Calculated properties

trigonal HfGeSi2O8 in P3, -0.8% equibiaxial strain in (0001) | GGA-PBEsol | electron effective mass 0.65 m_e
rhombohedral Mn2ZnC in R-3m | DFT-LDA | density of states within about 0.2 eV of the Fermi level 0.688 states/eV per atom | mean Fermi velocity 2.222 10⁵ m/s | spin polarisation near the Fermi level 8.54 % | largest spin moment on one atom 1.894 μB